[SOGGA11] Fe4 Ga1 In1 Ni1 (Cm): DOS within ~0.4 eV of EF = 0.658 states/eV per atom, spin polarization near EF = 1.05 %, maximum site-projected spin moment = 2.231 Bohr magnetons
[TM] La3Cu4Al4 (I-43m): DOS within ~0.4 eV of EF = 0.457 states/eV per atom
[GGA-PBEsol] B2 NiAl (Pm-3m), point defect Cr_Ni, with 25% chromium (remark: doubtful: the average over energy may be far from the value at the Fermi level itself, and can even change the other way): DOS within ~0.4 eV of EF = 0.679 states/eV per atom
[SG4] Cu2 Sc1 Si2 (I4/mmm): DOS within ~0.4 eV of EF = 0.247 states/eV per atom
[LDA] ordered Sc2Zn3Si0.5Ge0.5 (Fmm2): DOS within ~0.4 eV of EF = 0.546 states/eV per atom
[N12] Nb2 Se8 Ta1 W1 (Pmm2), neutral point defect O_i, 24 atoms per supercell (remark: doubtful: the cells may differ in a second way, such as a distortion that only some of them made, so their differences needn't come from the stated change): DOS within ~0.4 eV of EF = 0.458 states/eV per atom
[LDA] Mg5In2Ga (C2/m): DOS within ~0.4 eV of EF = 0.359 states/eV per atom
[r²SCAN+SOC] Nb2Pt3S8Se2 (P-3m1): DOS within ~0.4 eV of EF = 0.299 states/eV per atom
[r²SCAN] Mo2 Se8 Ta1 W1 (Cm), point defect Nb_Mo (site 1 of 2), substituted fraction x = 1/4 (remark: doubtful: the cells may differ in a second way, such as a distortion that only some of them made, so their differences needn't come from the stated change): DOS within ~0.4 eV of EF = 0.410 states/eV per atom
[AM05] P4 Ru6 Sc1 (P-6m2): DOS within ~0.4 eV of EF = 0.486 states/eV per atom
[r²SCAN] Ag3 Mn1 Se4 (I-42m): DOS within ~0.4 eV of EF = 0.590 states/eV per atom, spin polarization near EF = 41.87 %, maximum site-projected spin moment = 3.447 Bohr magnetons
[r²SCAN] C3 Ge6 Si5 (Cm), neutral point defect V_Si (site 5 of 5), 28 atoms per supercell: DOS within ~0.4 eV of EF = 0.120 states/eV per atom
[BEEF-vdW] Cu1 Sr2 Zn7 (C222), point defect Ni_Zn (site 4 of 5), substituted fraction x = 1/21: DOS within ~0.4 eV of EF = 0.521 states/eV per atom
[r²SCAN] Fe12 Sc1 (I4/mmm), point defect Ru_Fe (site 3 of 3), substituted fraction x = 1/24: DOS within ~0.4 eV of EF = 0.653 states/eV per atom, spin polarization near EF = -17.90 %, net spin magnetic moment per cell = 55.64 Bohr magnetons, maximum site-projected spin moment = 2.743 Bohr magnetons
[r²SCAN] Mo2 N4 Ti1 V1 (P3m1): DOS within ~0.4 eV of EF = 0.506 states/eV per atom
[GAM] Cd3 Zr1 (Pm-3m), neutral point defect V_Cd, 32 atoms per supercell: DOS within ~0.4 eV of EF = 0.790 states/eV per atom